Computed values

Crystal; Symmetry; System; Theory; Remark; Result
Sn3PbO4; Cm; at 0.5 GPa; GLLB-SC; -; direction-averaged hole mass mh (harmonic mean) 1.866 m_0
WZrO5; I4mm; -; r²SCAN; -; atomic volume 20 Å^3/atom
NaBaTiNbO6; F-43m; -; mBJ; doubtful; electron band mass 0.65 m_0
VTiO4; P21/m; -3% biaxial strain in the (100) plane; PBE; -; highest spin magnetic moment among all atomic sites 0.934 μ_B